DFT results

[one-shot HSE06 on r2SCAN+rVV10 orbitals and geometries] free-standing (100) slab of tetragonal (P42/nmc) Hf0.5Zr0.5O2 with 8 cation layers, Miller indices referred to a 3.6 × 3.6 × 5.2 Å cell, alternating Hf and Zr planes, 1 O adsorbed as peroxide per 37 Å² cell on each surface (remark: not checked against measurements): energy of the crystal that it was cut from relative to the bulk monoclinic (P21/c) phase = 125.5 meV per cation
[r2SCAN on r2SCAN+rVV10 geometries] unsupported 3-cation-layer (001) slab cleaved from ferroelectric o-ZrO2 (Pca21), polar axis along c, clean surfaces (remark: not checked against measurements): energy of the crystal that it was cut from relative to the bulk monoclinic (P21/c) phase = 50.0 meV per cation